Calculated properties

compound, space group, system, functional, result, experiment
ZnMnAsO, "P4/nmm, no. 129", AFM ↑↑↓↓, LDA, net magnetic moment μ 0.00 μ_B/atom, -
HfTa₃Si₂Ge₂, "Pm, no. 6", -, PET-MAD-S 1.6 (machine-learned potential), isotropic shear modulus μ (Hill approximation) 77.77 GPa; VRH Young's modulus 203.1 GPa; Poisson's ratio (Hill) 0.306; longitudinal wave velocity of the polycrystalline aggregate 4.830 km/s; shear sound speed (polycrystalline) 2.556 km/s; Debye temperature from elastic wave velocities 336.9 K, -
BaCa₂Pb, "Cmcm, no. 63", -, r²SCAN, Debye temperature from elastic wave velocities 161.4 K, -
CaZn, "Pnma, no. 62", -, r²SCAN, formation energy from the elements -0.25 eV atom⁻¹, -
ordered Hf₁.₅Ti₀.₅Ru, "Amm2, no. 38", -, PBEsol+SOC, N(E) within ~0.2 eV of EF 0.978 states/eV per atom, -
MoNiAg₂Al₆, "Amm2, no. 38", 9 GPa, PBEsol, volume per atom 13.9 Å^3/atom, -
ZnInSiN₃, "Cc, no. 9", -, PET-OMAD-S (machine-learned potential), isotropic shear modulus μ (Hill approximation) 84.89 GPa; VRH Young's modulus 218.5 GPa; Poisson's ratio (Hill) 0.287; longitudinal wave velocity of the polycrystalline aggregate 6.960 km/s; shear sound speed (polycrystalline) 3.804 km/s; Debye temperature from elastic wave velocities 554.6 K, -
Cd3ZnS4, R-3m, at 4 GPa, B1WC, calculated energy gap 1.04 eV, -
CuTa₂Sb₃, "P-4m2, no. 115", -, SOGGA, bulk modulus K 148 GPa, -
Ta3TiC2Ge2, P3m1, -, PBEsol, bulk modulus K 207 GPa, -
orthorhombic ZnSiN₂, -, -, r²SCAN, onset of the high-absorption region (α ≥ 10/μm) 5.344 eV; reflectance (589 nm) 14.19 %; 589 nm refractive index 2.209; optical extinction coefficient at a wavelength of 589 nm 0.000; 193 nm refractive index 2.883; optical extinction coefficient at a wavelength of 193 nm 0.857, "ZnSiN2 (Pna21): refractive index = 2.18 (film, at 676.4 nm, in the basal plane, TM guided mode, assumed to be n_y)"
CsZn₂I₅, "C2, no. 5", -, PET-OMat-S (machine-learned potential), lowest optical phonon frequency at Γ (imaginary shown as negative) 18.43 cm-1, -
Nb2MoGa2, P4/mbm, -, PET-OMAD-S (machine-learned potential), volume per atom 15.9 Å^3/atom, -
Lu₂Co₃NiSi₄, "C222, no. 21", -, HSEsol, N(E) within ~0.2 eV of EF 0.382 states/eV per atom, -
FeNi3S4, P-43m, +3% biaxial strain in the (001) plane, r²SCAN, N(E) within ~0.2 eV of EF 0.522 states/eV per atom; spin polarisation near the Fermi level 54.40 %; highest spin magnetic moment among all atomic sites 2.043 Bohr magnetons, -
Mg₃Ni₂PdGa₃, "P-6, no. 174", -, PBEsol, N(E) within ~0.2 eV of EF 0.443 states/eV per atom, -